Simulation summary

Formula; System; Method; Remark; Result
the gas-phase reaction YCp3(SMe2) → YCp3 + Me2S; -; a collision-limit estimate on ωB97M-V//PBE0-D3(BJ); not checked against measurements; "log10 of an upper bound on the high-pressure rate constant in s⁻¹ (200 °C) 10.9; log10 of an upper bound on the high-pressure rate constant in s⁻¹ (300 °C) 12.1; log10 of an upper bound on the high-pressure rate constant in s⁻¹ (400 °C) 13.0"
gas-phase reaction TaF4(NEtMe) → TaF4 + NEtMe; -; a collision-limit estimate on ωB97M(2)//PBE0-D3(BJ); not checked against measurements; "log10 of an upper bound on the high-pressure rate constant in s⁻¹ (200 °C) -21.0; log10 of an upper bound on the high-pressure rate constant in s⁻¹ (300 °C) -13.9; log10 of an upper bound on the high-pressure rate constant in s⁻¹ (400 °C) -8.9"
the gas-phase reaction ZrCp2Me2 → ZrCp2Me + Me; -; a collision-limit estimate on ωB97M-V//PBE0-D3(BJ); not checked against measurements; "log10 of an upper bound on the high-pressure rate constant in s⁻¹ (200 °C) -9.7; log10 of an upper bound on the high-pressure rate constant in s⁻¹ (300 °C) -4.8; log10 of an upper bound on the high-pressure rate constant in s⁻¹ (400 °C) -1.3"
gas-phase reaction Zr(MeCp)F3 → Zr(MeCp)F2 + F; -; a collision-limit estimate on r2SCAN-D4//PBE0-D3(BJ); not checked against measurements; "log10 of an upper bound on the high-pressure rate constant in s⁻¹ (200 °C) -51.8; log10 of an upper bound on the high-pressure rate constant in s⁻¹ (300 °C) -39.7; log10 of an upper bound on the high-pressure rate constant in s⁻¹ (400 °C) -31.3"
gas-phase reaction SiF2Cl2 → SiF2Cl + Cl; -; a collision-limit estimate on r2SCAN-D4//PBE0-D3(BJ); not checked against measurements; "log10 of an upper bound on the high-pressure rate constant in s⁻¹ (200 °C) -34.2; log10 of an upper bound on the high-pressure rate constant in s⁻¹ (300 °C) -25.2; log10 of an upper bound on the high-pressure rate constant in s⁻¹ (400 °C) -18.9"
gas-phase reaction MoO2(OEt)2 → MoO2(OEt) + OEt; -; a collision-limit estimate on ωB97M-V//PBE0-D3(BJ); not checked against measurements; "log10 of an upper bound on the high-pressure rate constant in s⁻¹ (200 °C) -22.8; log10 of an upper bound on the high-pressure rate constant in s⁻¹ (300 °C) -15.2; log10 of an upper bound on the high-pressure rate constant in s⁻¹ (400 °C) -9.9"
gas-phase reaction GeCl2(SMe2) → GeCl2 + Me2S; -; a collision-limit estimate on PBE0-D3(BJ); not checked against measurements; "log10 of an upper bound on the high-pressure rate constant in s⁻¹ (200 °C) 8.4; log10 of an upper bound on the high-pressure rate constant in s⁻¹ (300 °C) 10.0; log10 of an upper bound on the high-pressure rate constant in s⁻¹ (400 °C) 11.1"
the gas-phase reaction SbCl → Sb + Cl; -; a collision-limit estimate on ωB97M(2)//PBE0-D3(BJ); not checked against measurements; "log10 of an upper bound on the high-pressure rate constant in s⁻¹ (200 °C) -18.3; log10 of an upper bound on the high-pressure rate constant in s⁻¹ (300 °C) -12.6; log10 of an upper bound on the high-pressure rate constant in s⁻¹ (400 °C) -8.5"
gas-phase reaction TaEt3 → TaEt2 + Et; -; a collision-limit estimate on CCSD(T)//PBE0-D3(BJ); "not checked against measurements; a ground state's spin is unsure"; "log10 of an upper bound on the high-pressure rate constant in s⁻¹ (200 °C) -10.7; log10 of an upper bound on the high-pressure rate constant in s⁻¹ (300 °C) -5.4; log10 of an upper bound on the high-pressure rate constant in s⁻¹ (400 °C) -1.7"
gas-phase reaction InF3(thf) → InF3 + THF; thf: tetrahydrofuran; a collision-limit estimate on r2SCAN-D4//PBE0-D3(BJ); not checked against measurements; "log10 of an upper bound on the high-pressure rate constant in s⁻¹ (200 °C) 3.8; log10 of an upper bound on the high-pressure rate constant in s⁻¹ (300 °C) 6.2; log10 of an upper bound on the high-pressure rate constant in s⁻¹ (400 °C) 7.9"
gas-phase reaction Si2H6 → SiH3 + SiH3; -; a collision-limit estimate on r2SCAN-D4//PBE0-D3(BJ); not checked against measurements; "log10 of an upper bound on the high-pressure rate constant in s⁻¹ (200 °C) -14.7; log10 of an upper bound on the high-pressure rate constant in s⁻¹ (300 °C) -9.1; log10 of an upper bound on the high-pressure rate constant in s⁻¹ (400 °C) -5.1"
gas-phase reaction InMe(NMe2)2 → In(NMe2)2 + Me; -; a collision-limit estimate on PBE0-D3(BJ); not checked against measurements; "log10 of an upper bound on the high-pressure rate constant in s⁻¹ (200 °C) -9.6; log10 of an upper bound on the high-pressure rate constant in s⁻¹ (300 °C) -4.8; log10 of an upper bound on the high-pressure rate constant in s⁻¹ (400 °C) -1.4"
gas-phase reaction AlEt3(CO) → AlEt3 + CO; -; a collision-limit estimate on PBE0-D3(BJ); not checked against measurements; log10 of an upper bound on the high-pressure rate constant in s⁻¹ (200 °C) 12.9
gas-phase reaction MoOF3 → MoF3 + O; -; a collision-limit estimate on PBE0-D3(BJ); not checked against measurements; "log10 of an upper bound on the high-pressure rate constant in s⁻¹ (200 °C) -45.6; log10 of an upper bound on the high-pressure rate constant in s⁻¹ (300 °C) -34.7; log10 of an upper bound on the high-pressure rate constant in s⁻¹ (400 °C) -27.1"
the gas-phase reaction SnCpMe3 → SnCpMe2 + Me; -; a collision-limit estimate on PBE0-D3(BJ); not checked against measurements; "log10 of an upper bound on the high-pressure rate constant in s⁻¹ (200 °C) -12.2; log10 of an upper bound on the high-pressure rate constant in s⁻¹ (300 °C) -6.8; log10 of an upper bound on the high-pressure rate constant in s⁻¹ (400 °C) -3.1"
gas-phase reaction SiCl3(NC4H8) → SiCl3 + NC4H8; NC4H8: pyrrolidino; a collision-limit estimate on CCSD(T)//PBE0-D3(BJ); not checked against measurements; "log10 of an upper bound on the high-pressure rate constant in s⁻¹ (200 °C) -25.7; log10 of an upper bound on the high-pressure rate constant in s⁻¹ (300 °C) -17.8; log10 of an upper bound on the high-pressure rate constant in s⁻¹ (400 °C) -12.2"